First-principles data

1. the gas-phase protolysis SiH3N(CH3)2 + (CH3)2NNH2 → SiH2(N(CH3)2)(NHN(CH3)2) + H2: PBE0-D3(BJ)//ωB97X-D3(BJ) ΔH_rxn at 298 K -57.9 kJ/mol
2. a shorted capacitor of polar (Pca21) Hf0.5Zr0.5O2 (001) between Si-ended CoSi2(001) electrodes, 8 cation planes thick, ordered alloy, fluorite-type CoSi2 strained to fit the film, abrupt single-domain model, polarization counted from cubic fluorite, with 1 O added for each outermost cation at its top interface, polarized away from the top interface: PBEsol on r2SCAN+rVV10 geometries (remark: the same calculation in HSE06 missed its lab check; the electrode is strained by up to 5.1%) n-type SBH (polarization away from the interface) 1.19 eV, electron injection barrier at the electrode to which the polarization points 1.26 eV, depth of the valence-band maximum below the electrode Fermi level (P away from the interface) 2.82 eV, Schottky barrier for holes ΦBp (P toward the contact) 2.76 eV
3. a-InGaZnO (In:Ga:Zn = 2:3:1), Ga atom (bonded to 4 O at 1.84 to 1.94 Å), no defects, quench #4: DFT (r2SCAN) (remark: such values missed their lab check; a learned potential made the glass) ⁷¹Ga quadrupolar coupling constant C_Q 16.1 MHz, quadrupole asymmetry parameter η 0.83
4. monoclinic ZrO2 (space group P2_1/c, monoclinic), O self-interstitial, net magnetization 0 μB (q = 0), 1 μB (q = -1): HISS (remark: a lower electronic state was found; one charge is never the lowest (negative U); one vibration describes it poorly; such values missed their lab check) Huang–Rhys factor in charge state 0, starting from the geometry of charge state -1 80, effective harmonic phonon energy of the q = 0 potential energy curve in the 0/-1 configuration coordinate diagram 42 meV, effective harmonic phonon energy of the q = -1 potential energy curve in the 0/-1 configuration coordinate diagram 30 meV
5. clean Si(001)-2×1, strained by +1.5% in its plane, reaction C (second layer) + Si (top layer) → C (top layer) + Si (second layer) (direct exchange between the top two layers; the two bonded atoms swap places directly, with no adatom or vacancy to help), 2.44 nm² cell: r2SCAN+rVV10 (remark: not checked against measurements; the reference surface relaxed to a lower form) forward reaction barrier, Ea,fwd 1.52 eV
6. diamond (C), pair made of Mg at a substitutional site and B at a substitutional site, charge 0, spin 1/2, about Cs symmetry, nucleus: C with 4 C at 1.50 to 1.56 Å, 1.5 Å from the atom with the most spin, mean of 2 alike: hybrid DFT (HSE06) ¹³C Fermi contact term a -15.0 MHz, ¹³C anisotropic hyperfine parameter b (A∥ = a + 2b) 2.34 MHz, Voronoi spin population of the atom 0.006 electrons, s-orbital spin population in the atom's PAW sphere -0.002 electrons, local p-channel spin population (PAW-sphere projection) -0.002 electrons
7. pristine Ir(111) slab, band of the Ir-H stretch of IrH bonded to 9 Ir (2 modes per cell) at the reacting site after the step H2 → H* + H* (H2 dissociates at a bond to H), 1.0 nm² per periodic cell: rev-vdW-DF2 (remark: the product may have lower forms) mean bond length ⟨r⟩ of the stretching bonds 1.606 Å
8. pristine tungsten (110) substrate, C atom (bonded to 3 H and C) of intact adsorbed Si(nPr)Cl3, coverage = 0.88/nm2: r2SCAN on r2SCAN+rVV10 geometries (remark: at best metastable, as a reacted form is lower) Bader effective charge of carbon in the ground state 0.01 e, Bader charge of C with the core hole (hole charge included) -1.12 e, Bader electrons gained by the adsorbate upon core-hole creation (overestimates the charge transfer) 0.35
9. ZrSi2 (space group Cmcm, orthorhombic), Hf diffusing by the vacancy mechanism, Zr-site substitution with a V_Zr partner, c < a < b setting, rich conditions bounded by elemental references or zero vacancy formation energy, other phases neglected: optB86b-vdW on r2SCAN geometries (remark: the same calculation in r2SCAN missed its lab check; diffusion in real samples may be far faster) activation energy for diffusion including vacancy formation in the zirconium-rich limit 8.67 eV, activation energy for diffusion including vacancy formation in the silicon-rich limit 6.66 eV
10. gas-phase formation of HfHI3 and SiI(CH3)3 from HfI4 and SiH(CH3)3 via ligand exchange: transition-state theory with Eckart tunneling on r2SCAN-D4//ωB97X-D3(BJ) (remark: not checked against measurements) decadic logarithm of the reaction rate constant in cm³ per molecule per second at 100 °C in the high-pressure limit -28.7, decadic logarithm of the reaction rate constant in cm³ per molecule per second at 200 °C in the high-pressure limit -25.8, decadic logarithm of the reaction rate constant in cm³ per molecule per second at 300 °C in the high-pressure limit -23.9, decadic logarithm of the reaction rate constant in cm³ per molecule per second at 400 °C in the high-pressure limit -22.5
11. bare Mo(110), band of the symmetric N-H stretch of NH2 bonded to two Mo (one mode per cell) at the reacting site before the step NH2* → NH* + H* (earlier: NH2 is adsorbed alone), 1.1 nm² cell: DFT-PBEsol (remark: not checked against measurements) IIR per cell (E ⊥ surface) 1.4 km/mol
12. Ta4N5 (space group I4/m, tetragonal), diffusion of interstitial C, via kick-out of N by C, along the slowest diffusion direction, in the (001) plane: PBEsol + harmonic transition-state theory on rescaled r2SCAN geometries and vibrations (remark: not checked against measurements; most of the impurity would be trapped at vacancies, so a measured diffusivity would be lower) base-10 logarithm of the diffusivity D (m²/s) at 100 °C -56.6, base-10 logarithm of the diffusivity D (m²/s) at 400 °C -33.7, base-10 logarithm of the diffusivity D (m²/s) at 800 °C -23.1, diffusion activation energy Q (from the slope of the Arrhenius plot at 400 °C) 3.80 eV, log₁₀[D₀/(m² s⁻¹)] at 400 °C -5.2
13. baddeleyite-type HfO2, pair made of a substitutional Sc impurity at the Hf site and a substitutional Lu impurity at the Hf site, most stable configuration of each charge state: hybrid DFT (HSE06) (remark: not checked against measurements) relaxation volume ΔV_rel of the 0 charge state 7.4 Å3, rate of change of formation energy with (001) in-plane biaxial tensile strain at charge 0 -136 meV/%, strain derivative of the defect formation energy under uniaxial tension along [100], charge state 0 -76 meV/%
14. a Si vacancy with added 2 H near the interface of HfO2 on Si(001), 3.1 Å into the Si from interface 1, the upper (001) face of Si against HfO2: hybrid DFT (HSE06) (remark: one site in one model; the passivant doesn't stay bonded at the defect; its rebonding leaves an atom further out short of a bond; its depth differs with its charge) net spin magnetic moment in charge state +4 0.00 Bohr magnetons
15. tetragonal SrTiO3(001) with a TiO2 top layer, initially bare, after 0.8 HBr per nm² are adsorbed, 1.21 nm² slab cell: HSE06//r2SCAN+rVV10 VBM of the upper half of the slab vs. vacuum -7.13 eV, lowest unoccupied eigenvalue of the upper half of the slab, aligned to the vacuum level -4.01 eV
16. Y3Al5O12 garnet, substitutional Au impurity at the Al site, substitutional on Wyckoff letter d (multiplicity 24), surrounded by 4 oxygen atoms averaging 1.77 Å away: DFT (r2SCAN) nearest-neighbour Au–O distance, charge state +3 1.91 Å, magnitude of the Au displacement from its lattice site for defect charge +3 0.58 Å, nearest-neighbour Au–O distance, charge state +2 1.90 Å, magnitude of the Au displacement from its lattice site for defect charge +2 0.65 Å, nearest-neighbour Au–O distance, charge state +1 1.92 Å, magnitude of the Au displacement from its lattice site for defect charge +1 0.69 Å